melt-quenched amorphous InGaZnO<sub>4</sub> (quench rate 270 K/ps), Ga atom (neighbours O at 1.84, 1.87 and 1.87 Å; nearest metal Zn at 3.16 Å; 1.81 Å from the defect) with the most spin in its sphere at an O vacancy (charge +1; the missing O was bonded to 1 In, 1 Ga and 2 Zn; nearest metals Ga at 1.8 Å, In at 2.1 Å, Zn at 2.3 Å, Zn at 2.5 Å and In at 3.6 Å) / HSE06 on r2SCAN geometries (remark: a learned potential made the glass; this form is never the stable one in HSE06) / spin-up minus spin-down s-electron count in the atomic PAW sphere: 0.073 electrons / p spin population ρ<sub>p</sub> inside the atom's PAW sphere: 0.079 electrons / d spin density integrated over the atom's PAW sphere: 0.013 electrons